Compound & System & Method & Remark & Activation energy of diffusion [eV] \\
\hline
an extra F atom in amorphous Ta36Si14N50 & mean over cells, without zero-point energy & RPBE on rescaled r2SCAN geometries & not checked against measurements; a cell of the glass isn't fully settled; the settled glass's own saddles weren't calculated, which makes the barrier unsure; a most stable site has a host atom moved to another place, and a lower one may have been missed; for H in metallic glasses such barriers are mostly above the measured ones; a learned potential made the glass & 2.61 \\
additional Ar atom in a-Ti$_{35}$Al$_{15}$N$_{50}$ & in one cell, at the highest saddle of the easiest endless path, with nearby atoms Ti 2.32, N 2.44, Al 2.51, N 2.52, N 2.57, Ti 2.59, Al 2.61 Å away, without zero-point energy & r²SCAN & not checked against measurements; a site's energy may be too low, if the glass itself settled; a cell of the glass isn't fully settled; the settled glass's own saddles weren't calculated, which makes the barrier unsure; a most stable site has a host atom moved to another place, and a lower one may have been missed; an unconverged hop may be higher; for H in metallic glasses such barriers are mostly above the measured ones; a learned potential made the glass & 5.67 \\
an extra C atom in amorphous Ti35Si22N43 & mean over cells, without zero-point energy & PBEsol on rescaled r2SCAN geometries & not checked against measurements; a most stable site has a host atom moved to another place, and a lower one may have been missed; a site's energy may be too low, if the glass itself settled; a cell of the glass isn't fully settled; the settled glass's own saddles weren't calculated, which makes the barrier unsure; for H in metallic glasses such barriers are mostly above the measured ones; a learned potential made the glass & 2.54 \\
an extra F atom in amorphous Ir45Ta55 & in one cell, at the highest saddle of the easiest endless path, with nearby atoms Ta 2.03, Ta 2.12, Ta 2.15, Ta 2.40 Å away, without zero-point energy & PBEsol on rescaled r2SCAN geometries & not checked against measurements; a site's energy may be too low, if the glass itself settled; a most stable site has a host atom moved to another place, and a lower one may have been missed; for H in metallic glasses such barriers are mostly above the measured ones; a learned potential made the glass & 2.08 \\
additional He atom in a-Ta$_2$N & in one cell, at the highest saddle of the easiest endless path, with nearby atoms Ta 1.82, Ta 2.05, Ta 2.19 Å away, without zero-point energy & RPBE on rescaled r2SCAN geometries & not checked against measurements; a most stable site has a host atom moved to another place, and a lower one may have been missed; one hop may have a higher saddle; for H in metallic glasses such barriers are mostly above the measured ones; a learned potential made the glass & 2.71 \\
additional Cl atom in a-Ta$_{50}$C$_{25}$N$_{25}$ & in one cell, at the highest saddle of the easiest endless path, with nearby atoms Ta 2.44, Ta 2.48, C 2.49, Ta 2.51, Ta 2.62, N 2.70, C 2.76, N 2.77, C 2.79, Ta 2.83, Ta 3.00 Å away, without zero-point energy & PBEsol on rescaled r2SCAN geometries & not checked against measurements; a site's energy may be too low, if the glass itself settled; a most stable site has a host atom moved to another place, and a lower one may have been missed; for H in metallic glasses such barriers are mostly above the measured ones; a learned potential made the glass & 5.45 \\
additional He atom in a-Ti$_{42}$Si$_8$N$_{50}$ & in one cell, at the highest saddle of the easiest endless path, with nearby atoms Ti 1.96, N 2.17, N 2.25 Å away, without zero-point energy & r²SCAN & not checked against measurements; a cell of the glass isn't fully settled; the settled glass's own saddles weren't calculated, which makes the barrier unsure; a most stable site has a host atom moved to another place, and a lower one may have been missed; for H in metallic glasses such barriers are mostly above the measured ones; a learned potential made the glass & 1.41 \\
additional N atom in a-Ta$_{50}$N$_{32}$O$_{18}$ & mean over cells, without zero-point energy & PBEsol on rescaled r2SCAN geometries & not checked against measurements; a site's energy may be too low, if the glass itself settled; a most stable site has a host atom moved to another place, and a lower one may have been missed; a cell of the glass isn't fully settled; the settled glass's own saddles weren't calculated, which makes the barrier unsure; an unconverged hop may be higher; exchange with the host's own atoms wasn't searched, and may be easier; for H in metallic glasses such barriers are mostly above the measured ones; a learned potential made the glass & 2.47 \\